Simulation summary

Crystal	Space group	Method	Result
Ni1 Pd9 Zn2	P4/mmm	r2SCAN	shortest Ni–Pd bond length 2.69 angstrom; minimum Pd–Pd interatomic distance 2.69 angstrom; shortest Pd–Zn bond length 2.73 angstrom
Ba1 Ge1 S4 Si1	P21/m	r2SCAN+rVV10	shortest Si–S bond length 2.09 angstrom; shortest Ge–S bond length 2.38 angstrom; shortest Ba–S bond length 3.12 angstrom